First-principles data

[TM] trigonal BiGaTeO6 [P312, No. 149] (remark: doubtful: it includes the strain energy of another functional's geometry): enthalpy of formation = -1.51 eV/atom
[PBEsol] Sc4SiAsS2 [P2/m], P substituting for As, 1 in 4: N(E) within ~0.4 eV of E_F = 0.289 states/eV per atom
[N12] rhombohedral Sc4Cu2ZnAl [R-3m, No. 166], neutral V_Cu center, 32-atom cell, μ_i = μ_i(pure element) (remark: doubtful: it includes the strain energy of another functional's geometry): E_form = 1.28 eV
[r2SCAN] trigonal CaAlSiH [P3m1, No. 156], (11-20) facet, 6.2 Å thick: electron affinity (EA) = 3.76 eV
[LDA] orthorhombic Hf3Ti2In [Cmmm, No. 65], (010) facet, 19.8 Å thick (remark: doubtful: it includes the strain energy of another functional's geometry): γ_surf = 2.37 J m⁻²
[HSE06] cubic perovskite RbMgCl3, Pb_Mg center, 1 out of 7: calculated maximum gap around the Fermi energy = 5.543 eV, calculated gap between the highest occupied and lowest unoccupied levels = 5.543 eV
[optPBE-vdW] tetragonal ScTiSi [P4/nmm, No. 129], (001) facet, 7.2 Å thick: γ_surf = 1.12 J m⁻²
[HSE06] TiMo2S5Se, I substituting for S (site 1 of 5) in a sheet, 1 in 15: calculated maximum gap around the Fermi energy = 0.659 eV, calculated gap between the highest occupied and lowest unoccupied levels = 0.000 eV